r2SCAN+U predicts that Li3 Nb2 O6 V1 [C2/m] has an electron mass parallel to the b-axis of 0.83 m₀ and a conduction-band effective mass at 2° from the c axis of 14 m₀.
r²SCAN predicts that La6MgIn5 [Cmmm] has an In 5p electron count per atom (filled states) of 2.0 and an E_F-referenced center of mass of the occupied In 5p partial DOS of -1.38 eV.
r2SCAN+rVV10 predicts that Bi4 P1 Y5 [I4/m] has a N(E_F) with SOC of 0.16 per eV per atom.
r2SCAN+rVV10 predicts that In2 Po1 Se2 [I4_1md] has a closest In–Se contact distance of 2.60 Å and a closest In–Po contact distance of 2.83 Å.
r²SCAN predicts that Cr1 Ni1 Rh2 [Pmmm] has a Cr 3d contribution to N(E_F) in states per eV per Cr atom of 0.86, a Ni 3d contribution to N(E_F) in states per eV per Ni atom of 1.36 and a Rh 4d contribution to N(E_F) in states per eV per Rh atom of 0.95.
r²SCAN gives MoNi4Pt4 [I4/mmm] a molybdenum site moment of -0.09 Bohr magnetons, a nickel site moment of 0.65 Bohr magnetons and a platinum site moment of 0.11 Bohr magnetons.
r²SCAN predicts that Co1 Cr1 Si1 [Pnma] has a mean Bader basin volume V_Bader of Cr of 10.5 Å3, a mean Bader basin volume V_Bader of Co of 12.7 Å3 and a mean Bader basin volume V_Bader of Si of 12.7 Å3.
r²SCAN predicts that LiClO4·H2O [C2/c] has an elastic stiffness constant C11 of 47.5 GPa, an elastic stiffness constant C12 of 20.0 GPa, an elastic stiffness constant C13 of 13.3 GPa, an elastic stiffness constant C22 of 59.3 GPa, an elastic stiffness constant C23 of 19.1 GPa and an elastic stiffness constant C33 of 52.3 GPa.
r²SCAN predicts that Ge2 In2 La3 Pt4 [P-3m1] has a bulk modulus B_0 of 94 GPa.
r²SCAN predicts that junitoite (CaZn2Si2O7·H2O) has an O 2p electron count per atom (filled states) of 5.2 and a VBM-referenced center of mass of the occupied O 2p partial DOS of -2.73 eV.
r²SCAN gives Fe3 Th7 [P6_3mc] a bulk modulus B_0 of 60 GPa.
r²SCAN predicts that In1 Ir1 Ni1 Zn1 [F-43m] has an imaginary dielectric function ε_2 (interband only) at 0.5 eV of 37, an imaginary dielectric function ε_2 (interband only) at 0.75 eV of 30, an imaginary dielectric function ε_2 (interband only) at 1 eV of 20, an imaginary dielectric function ε_2 (interband only) at 1.25 eV of 18, an imaginary dielectric function ε_2 (interband only) at 1.5 eV of 18 and an imaginary dielectric function ε_2 (interband only) at 2 eV of 16.
r²SCAN predicts that Cu1 Mg1 Ni4 [F-43m] has an average on-site plus induced spin moment μ_s per Ni of 0.39 Bohr magnetons.
r²SCAN predicts that Au1 Cu1 Pd2 Sc4 [R-3m] has an elastic stiffness constant C11 of 162 GPa, an elastic stiffness constant C12 of 91.6 GPa, an elastic stiffness constant C13 of 85.7 GPa, an elastic stiffness constant C33 of 162 GPa, an elastic stiffness constant C44 of 33.8 GPa and an elastic stiffness constant C14 of -6.0 GPa.
r²SCAN gives Y3PdO [Cmcm] a volume of 20.8 Å3/atom.
r2SCAN+rVV10 predicts that Ag1 As2 Cs5 [R-3m] has an electron mass m* in the basal (ab) plane of 0.62 m₀ and an electron effective mass m_e* along the c direction of 0.42 m₀.